When the C_O-Y_Zr associate in monoclinic zirconium(IV) oxide (q = +2, 3-coordinate O site, point group C1) is calculated with r2SCAN, the mean distance from C to 2 O neighbours (for the defect's C) is 1.390 Å and the net spin moment is 1 μB.